{"formula": "aminated monoclinic HfO2(001) with 3.8 × 10¹⁴ cm⁻² bridging NH2 and 3.8 × 10¹⁴ cm⁻² bridging OH", "case": "reaction Hf(NMe2)4 → HfC8H24N4(H)* (in which the surface's O-H bond parts, with what it took from the surface in brackets; Hf(NMe2)4 = tetrakis(dimethylamido)hafnium), lateral cell area: 1.06 nm²", "xc": "HSE06-D3(BJ)//r2SCAN+rVV10", "remark": "not checked against measurements; the slab has a lower form", "reaction energy from the separated reactants to the adsorbed products, with the surface annealed [eV]": -2.11}
{"formula": "bare TiN(100) surface", "case": "reaction [C4H9S]* + Y(MeCp)3 → MeCp* + [C4H9S]Y(MeCp)2 (Y(MeCp)3 = tris(methylcyclopentadienyl)yttrium) at a full inhibitor layer of butanethiol (bound by BuSH → C4H9S* + ½ H2; 5.6 per nm²), cell footprint 1.78 nm², gas pressure set to 10 Pa", "xc": "transition-state theory on rev-vdW-DF2//r2SCAN+rVV10", "remark": "not checked against measurements; an inhibitor lifts off the surface, over an unknown barrier; from a constrained structure, not a true saddle; its electronic state is in doubt; the reference layer relaxed to a lower form; with estimated vibrations", "Arrhenius activation energy at 250 °C, relative to the adsorbed state [eV]": 5.18, "log10[k(250 °C)/s⁻¹] for the adsorbed precursor state reacting": -36.6}
{"formula": "clean copper (111) surface", "case": "reaction [C8H17O3P]H* + Ru(EtCp)2 → [C8H17O3P]Ru(EtCp)* + EtCpH (Ru(EtCp)2 = bis(ethylcyclopentadienyl)ruthenium) at a full inhibitor layer of octylphosphonic acid (bound by OctPO3H2 → PC8H18O3* + ½ H2; 5.4 per nm²), lateral cell area: 1.48 nm²", "xc": "rev-vdW-DF2//r2SCAN+rVV10", "remark": "not checked against measurements; from a constrained structure, not a true saddle", "E_TS − E(separated reactants) [eV]": 11.26, "ΔE‡ (from the adsorbed state) [eV]": 11.68}
{"formula": "clean tungsten (110) surface", "case": "reaction MoF6 → MoF5* + F* at a full inhibitor layer of butanethiol (bound by BuSH → C4H9S* + ½ H2; 6.1 per nm²), lateral cell area: 1.48 nm²", "xc": "optB88-vdW//r2SCAN+rVV10", "remark": "not checked against measurements; other bonds change too; the inhibitors move aside, over an unknown barrier", "E(adsorbed products) − E(separated reactants) [eV]": -1.37}